Computed values

AgCd2AlSe4 [Cm] by HSE06 -> mean distance from the Al site to its 4 nearest neighbours 2.454 Å